Formula & Space group & Functional & Remark & Mixing enthalpy with respect to I4/mmm Ti$_{8}$In and I4/mmm Mn$_{8}$In [meV atom⁻¹] \\
\hline
Ti$_{3}$Mn$_{5}$In & Imm2 & vdW-DF-cx & doubtful: it includes the strain energy of another functional's geometry & -140.0 \\